First-principles data

Crystal	Space group	Theory	Remark	Result	observed
tetragonal Co1 O2 Rb1	#122	r²SCAN+rVV10	-	largest atomic moment 2.53 μB; magnetisation 0.00 T; lead of parallel spins over the best other order -302.5 meV per magnetic atom	-
monoclinic Ni3 O4	#12	r²SCAN+U	-	largest atomic moment 1.68 μB; magnetisation 0.00 T; size of the spin polarisation at Fermi level 100 %; lead of parallel spins over the best other order -48 meV per magnetic atom	-
orthorhombic Au1 Mn1	#31	r2SCAN	-	largest atomic moment 4.20 μB; magnetisation 0.00 T; size of the spin polarisation at Fermi level 0.0 %; lead of parallel spins over the best other order -184 meV per magnetic atom	Au1 Mn1 (distorted CsCl type, P4/mmm): ordered moment 3.5 μB (for Mn)
tetragonal Cr2 Ge1 Pt1	#123	PBE	-	largest atomic moment 2.73 μB; magnetisation 0.00 T; size of the spin polarisation at Fermi level 0.0 %; lead of parallel spins over the best other order -340 meV per magnetic atom	-
Rb3Ag2O4	Cmcm	r2SCAN	-	largest atomic moment 0.37 μB; magnetisation 0.00 T; lead of parallel spins over the best other order -17 meV per magnetic atom	-
NaV2F6	C2/m	PBE+U	the magnetic order is undecided	largest atomic moment 1.90 μB; magnetisation 0.47 T; lead of parallel spins over the best other order 0.0 meV per magnetic atom	-
tetragonal Ga2 Zn1 Zr5	#140	r2SCAN	-	largest atomic moment 0.41 μB; magnetisation 0.20 T; size of the spin polarisation at Fermi level 26 %; lead of parallel spins over the best other order 7 meV per magnetic atom	-
cubic Cr2 N4 W1	#227	r2SCAN	-	largest atomic moment 2.35 μB; magnetisation 0.00 T; lead of parallel spins over the best other order -135 meV per magnetic atom	-